Calculated properties

Task: estimate the DFT (PBEsol) result for a (100)-oriented film of NiRuMo$_{2}$ (about 8 Å thick ({110} on the underlying tetragonal axes), with Cu for the outermost Ni).
Answer: work function 4.47 eV